{"compound": "a-HfO₂ (6.7 OH/nm²)", "system": "reaction O-H* + GaMe3 → O-GaMe2* + CH4 (GaMe3 = trimethylgallium) at a full inhibitor layer of (dimethylamino)trimethylsilane (bound by SiMe3(NMe2) + H* → SiC3H9* + C2H7N; 2.5 per nm²), cell footprint 1.19 nm²", "method": "r2SCAN+rVV10", "remark": "one patch of a glass that a learned potential made", "Bader partial charge on the reacting H atom in the transition-state structure [e]": 0.47, "Bader partial charge on the reacting Ga atom in the transition-state structure [e]": 1.46, "Bader partial charge on the reacting C atom in the transition-state structure [e]": -0.48}